Computed values

formula & case & theory & result \\
\hline
initially bare Ru(0001), then modified (added O: 1.3 per nm²) & recoil ejection of RuO from the surface, kick along the outward normal to the group RuO as a whole with ligands that it shared with its neighbours, which has 9 Ru-Ru and 2 O-Ru bonds to the surface and whose Ru lies 1.09 Å below the highest atom, 0.76 nm² cell at 0 K, one trajectory after a recoil of 10.3 eV & r²SCAN molecular dynamics & ΔE_pot at 167.72 fs 8.63 eV \\
clean Mo(110) surface & band of the umbrella of CH3 bonded to Mo and Si (mixed with the antisymmetric deformation of CH3 bonded to Mo and Si; 2 modes per cell) at the reacting site before the step F* + SiMe3* → SiMe3F (earlier: SiMe3F dissociates at its bond to F), 1.1 nm² cell & r²SCAN+rVV10 & weight of the assigned motion in the band 60 % \\